According to r2SCAN meta-GGA, SrNi3Sn2 (space group P63/mmc) has an EFG Vzz (Sr) of -2.39 ×10²¹ V/m², an asymmetry parameter η of the Sr EFG tensor of 0.00, a Sr quadrupolar coupling constant CQ (absolute value) of 17.6 MHz, a maximum strontium nuclear quadrupole resonance (NQR) frequency of 2.94 MHz, an EFG Vzz (Sn) of 2.01 ×10²¹ V/m² and an asymmetry parameter η of the Sn EFG tensor of 0.00.
At the r2SCAN+U level, Fe2EuBaO5 (space group P4/mmm) shows an EFG Vzz (Ba) of 4.65 ×10²¹ V/m², an asymmetry parameter η of the Ba EFG tensor of 0.13, a Ba quadrupolar coupling constant CQ (absolute value) of 26.5 MHz, a maximum barium nuclear quadrupole resonance (NQR) frequency of 13.3 MHz, an EFG Vzz (Fe) of 2.07 ×10²¹ V/m² and an asymmetry parameter η of the Fe EFG tensor of 0.34.
According to r2SCAN+rVV10, C26H36MnN2O14 (space group P-1) has an EFG Vzz (N) of -8.21 ×10²¹ V/m², an asymmetry parameter η of the N EFG tensor of 0.16, a N quadrupolar coupling constant CQ (absolute value) of 4.06 MHz, a maximum nitrogen nuclear quadrupole resonance (NQR) frequency of 3.21 MHz, an EFG Vzz (Mn) of 2.87 ×10²¹ V/m² and an asymmetry parameter η of the Mn EFG tensor of 0.74.
According to r2SCAN meta-GGA, CuNbTi (space group P2_1/m) has an EFG Vzz (Ti) of 0.84 ×10²¹ V/m², an asymmetry parameter η of the Ti EFG tensor of 0.47, a Ti quadrupolar coupling constant CQ (absolute value) of 5.02 MHz, a maximum titanium nuclear quadrupole resonance (NQR) frequency of 1.05 MHz, an EFG Vzz (Nb) of -8.94 ×10²¹ V/m² and an asymmetry parameter η of the Nb EFG tensor of 0.07.
According to r2SCAN meta-GGA, Ag2ScSi2 (space group I4/mmm) has an EFG Vzz (Sc) of 1.17 ×10²¹ V/m², an asymmetry parameter η of the Sc EFG tensor of 0.00, a Sc quadrupolar coupling constant CQ (absolute value) of 6.25 MHz, a maximum scandium nuclear quadrupole resonance (NQR) frequency of 1.34 MHz, an EFG Vzz (Ag) of -2.42 ×10²¹ V/m² and an asymmetry parameter η of the Ag EFG tensor of 0.00.
At the r2SCAN meta-GGA level, Ag2EuSrTe2F2 (space group P4mm) shows an EFG Vzz (Ag) of -1.89 ×10²¹ V/m², an asymmetry parameter η of the Ag EFG tensor of 0.14, an EFG Vzz (Sr) of 3.62 ×10²¹ V/m², an asymmetry parameter η of the Sr EFG tensor of 0.00, a Sr quadrupolar coupling constant CQ (absolute value) of 26.7 MHz and a maximum strontium nuclear quadrupole resonance (NQR) frequency of 4.45 MHz.
At the r2SCAN+rVV10 level, CdCuRbS2 (space group Cmme) shows an EFG Vzz (Rb) of 3.08 ×10²¹ V/m², an asymmetry parameter η of the Rb EFG tensor of 0.58, a Rb quadrupolar coupling constant CQ (absolute value) of 9.94 MHz, a maximum rubidium nuclear quadrupole resonance (NQR) frequency of 5.24 MHz, an EFG Vzz (Cu) of -11.3 ×10²¹ V/m² and an asymmetry parameter η of the Cu EFG tensor of 0.32.
According to r2SCAN meta-GGA, Ni4Sr2GeSi (space group P-3m1) has an EFG Vzz (Sr) of -9.89 ×10²¹ V/m², an asymmetry parameter η of the Sr EFG tensor of 0.00, a Sr quadrupolar coupling constant CQ (absolute value) of 73.0 MHz, a maximum strontium nuclear quadrupole resonance (NQR) frequency of 12.2 MHz, an EFG Vzz (Ge) of 13.8 ×10²¹ V/m² and an asymmetry parameter η of the Ge EFG tensor of 0.00.
According to r2SCAN+rVV10, C8H8ClCuN2 (space group P-1) has an EFG Vzz (Cl) of 10.1 ×10²¹ V/m², an asymmetry parameter η of the Cl EFG tensor of 0.27, a Cl quadrupolar coupling constant CQ (absolute value) of 20.0 MHz and a maximum chlorine nuclear quadrupole resonance (NQR) frequency of 10.1 MHz.
According to r2SCAN+rVV10, AgBiBr4 (space group P2/m) has an EFG Vzz (Ag) of 6.47 ×10²¹ V/m², an asymmetry parameter η of the Ag EFG tensor of 0.20, an EFG Vzz (Bi) of -20.6 ×10²¹ V/m², an asymmetry parameter η of the Bi EFG tensor of 0.25, a Bi quadrupolar coupling constant CQ (absolute value) of 210 MHz and a maximum bismuth nuclear quadrupole resonance (NQR) frequency of 34.8 MHz.
According to r2SCAN meta-GGA, Hf2As2TeS (space group Imm2) has an EFG Vzz (As) of 22.9 ×10²¹ V/m², an asymmetry parameter η of the As EFG tensor of 0.33, an As quadrupolar coupling constant CQ (absolute value) of 172 MHz, a maximum arsenic nuclear quadrupole resonance (NQR) frequency of 87.7 MHz, an EFG Vzz (Te) of 11.1 ×10²¹ V/m² and an asymmetry parameter η of the Te EFG tensor of 0.71.
At the r2SCAN meta-GGA level, MgAs2 (space group I4_122) shows an EFG Vzz (Mg) of 1.27 ×10²¹ V/m², an asymmetry parameter η of the Mg EFG tensor of 0.31, a Mg quadrupolar coupling constant CQ (absolute value) of 6.11 MHz, a maximum magnesium nuclear quadrupole resonance (NQR) frequency of 1.80 MHz, an EFG Vzz (As) of -25.5 ×10²¹ V/m² and an asymmetry parameter η of the As EFG tensor of 0.59.
According to r2SCAN meta-GGA, HfTa3Cr8 (space group P3m1) has an EFG Vzz (Hf) of 2.51 ×10²¹ V/m², an asymmetry parameter η of the Hf EFG tensor of 0.00, a Hf quadrupolar coupling constant CQ (absolute value) of 205 MHz and a maximum hafnium nuclear quadrupole resonance (NQR) frequency of 43.9 MHz.
According to r2SCAN meta-GGA, Sn2CrSe4 (space group Pbam) has an EFG Vzz (Cr) of 0.96 ×10²¹ V/m², an asymmetry parameter η of the Cr EFG tensor of 0.68, a Cr quadrupolar coupling constant CQ (absolute value) of 3.50 MHz, a maximum chromium nuclear quadrupole resonance (NQR) frequency of 1.88 MHz, an EFG Vzz (Sn) of -6.71 ×10²¹ V/m² and an asymmetry parameter η of the Sn EFG tensor of 0.17.
At the r2SCAN meta-GGA level, PdRhSe3 (space group R-3) shows an EFG Vzz (Rh) of -0.09 ×10²¹ V/m², an asymmetry parameter η of the Rh EFG tensor of 0.00, an EFG Vzz (Se) of -15.7 ×10²¹ V/m² and an asymmetry parameter η of the Se EFG tensor of 0.19.
At the r2SCAN+U level, CsMnGa2(PO4)3·2H2O (space group C2/c) shows an EFG Vzz (Cs) of 6.14 ×10²¹ V/m², an asymmetry parameter η of the Cs EFG tensor of 0.11, a Cs quadrupolar coupling constant CQ (absolute value) of 0.509 MHz, a maximum cesium nuclear quadrupole resonance (NQR) frequency of 0.109 MHz, an EFG Vzz (Mn) of -4.04 ×10²¹ V/m² and an asymmetry parameter η of the Mn EFG tensor of 0.25.